* SnAs3 (#25): r2SCAN meta-GGA DOS near EF (about ±0.2 eV) 0.356 states/eV per atom
* PdCu2Sn2 (#187): HSE06 hybrid DFT DOS near EF (about ±0.2 eV) 0.216 states/eV per atom
* CaF2-type PtAl2, +2.4% uniaxial strain along [111]: rev-vdW-DF2 DOS near EF (about ±0.2 eV) 0.404 states/eV per atom, Fermi-surface average of vF 9.654 10⁵ m/s, E_strain 3.902 meV atom⁻¹, uniaxial stress (tension positive) 2.758 GPa
* Sr3ZnO (#221), on the lattice of Ca3ZnO: r2SCAN meta-GGA DOS near EF (about ±0.2 eV) 0.829 states/eV per atom, orientationally averaged unscreened plasma frequency 3.548 eV, (ρλ)_avg over directions 15.67 10⁻¹⁶ Ω m²
* InCu3 (#187): DFT (PBEsol) (remark: doubtful) DOS near EF (about ±0.2 eV) 0.263 states/eV per atom
* Ba3Ca (P4/mmm), on the lattice of Ba3Sr: TPSS (remark: doubtful: the average over energy may be far from the value at the Fermi level itself, and can even change the other way) DOS near EF (about ±0.2 eV) 1.620 states/eV per atom
* In3Ge (#139), on the lattice of In3Sn: DFT-LDA (remark: doubtful) DOS near EF (about ±0.2 eV) 0.460 states/eV per atom
* Mn2FeZn (F-43m): r2SCAN meta-GGA DOS near EF (about ±0.2 eV) 0.852 states/eV per atom, Fermi-surface average of vF 3.381 10⁵ m/s, DOS spin polarization near EF -60.18 %, maximum atom-resolved spin moment 3.786 μ_B